Computed values

* (0001)-oriented KPa₂ScP₄ surface [R3̄m, No. 166]: DFT (r2SCAN) surface energy per unit area 0.58 J/m2